DFT results

compound & space group & case & functional & outer atoms move out from slab middle (O) [Å] \\
\hline
La4IrO7 & C2/m & (20-1) surface, ending in O over La & r²SCAN & -0.10 \\